Calculated properties

VSrF₆ (P-1) | r²SCAN+U shifted to the HSE06 gap | onset of direct absorption at 1 per μm: 3.46 eV | computed onset above band gap: 0.16 eV | onset of direct absorption at 10 per μm: 6.08 eV | direct absorption at 589 nm: 0.00 per μm | efficiency of an ideal solar cell 0.5 μm thick by direct absorption: 0.7 %
Sn₂Cu₅Ti (P4/mmm) | DFT (r2SCAN) | formation energy: -0.02 eV/atom
C₂₁H₁₆N₂O (Cc) | r²SCAN+rVV10 | volume: 9.0 Å³/atom
Cu₂SrS₂ (I4₁/amd) | DFT (r2SCAN) | mean electron effective mass: 0.46 m_e
La6Cu6O17 (P312) | DFT (r2SCAN) (remark: metallic, and in good metals electrons carry most of the heat) | bulk over shear modulus: 2.55 | longitudinal sound speed: 5.68 km/s | transverse sound speed: 2.88 km/s | mean sound speed: 3.23 km/s | Debye temperature: 400 K | minimum lattice thermal conductivity: 1.1 W/(m K)
Ba3Ag2Au3 (Cmcm) | DFT (r2SCAN) | field gradient Vzz (Ag): 9.77 ×10²¹ V/m² | field gradient's asymmetry (Ag): 0.10
Ga₂Zn₉Sr₃ (Immm) | DFT (r2SCAN) | field gradient Vzz (Ga): -3.34 ×10²¹ V/m² | field gradient's asymmetry (Ga): 0.54 | quadrupole coupling size (Ga): 13.8 MHz | highest NQR line (Ga): 7.24 MHz
Cs2SrMnCl6 (Fm-3m) | r²SCAN+U+rVV10 | electron density of states mass: 7.5 m_e | effective density of conduction states at 300 K: 5.2e+20 per cm³ | distance to the next conduction band of its spin: 0.00 eV | hole mass: 20 m_e | hole density of states mass: 18 m_e | effective density of valence states at 300 K: 2e+21 per cm³
ZrSe2 (P63mc) | DFT (r2SCAN) | r2SCAN gap without the coupling: 0.77 eV; vs experiment: ZrSe2 (P-3m1): band gap = 1.2 eV
SrRuZn2Ga (P4/mmm) | DFT (r2SCAN) | resistivity times mean free path along worst axis: 25.6 ×10⁻¹⁶ Ω m²
Sc3Hf2TiN6 (C2/m) | DFT (r2SCAN) | states at the Fermi level per eV per atom of its element (Sc 3d): 0.27 | states at the Fermi level per eV per atom of its element (Hf 5d): 0.30 | states at the Fermi level per eV per atom of its element (Ti 3d): 1.23 | states at the Fermi level per eV per atom of its element (N 2p): 0.082
V12Cr (R-3m) | DFT (r2SCAN) | states at the Fermi level: 0.69 per eV per atom
ThCe₄O₉ (I-4) | r²SCAN+U | mean Bader basin volume (Ce): 17.0 Å³ | mean Bader basin volume (Th): 17.4 Å³ | mean Bader basin volume (O): 14.2 Å³
GaIr₄Ti₅ (P4/mmm) | DFT (r2SCAN) | mean Bader charge (Ti): 1.43 e | mean Bader charge (Ir): -1.60 e | mean Bader charge (Ga): -0.76 e
PuFeLiO₆ (P4₂nm) | r²SCAN shifted to the HSE06 gap | refractive index at long wavelengths: 2.63 | electronic permittivity: 6.90 | refractive index at 589 nm: 2.99 | birefringence at long wavelengths: 0.188 | birefringence at 589 nm: 0.074 | onset of direct absorption at 1 per μm: 2.49 eV
Ti₂YSr₃O₉ (P-3m1) | DFT (r2SCAN) | states at the Fermi level per eV per atom of its element (Sr 4d): 0.032 | states at the Fermi level per eV per atom of its element (Y 4d): 0.007 | states at the Fermi level per eV per atom of its element (Ti 3d): 0.003 | states at the Fermi level per eV per atom of its element (O 2p): 0.48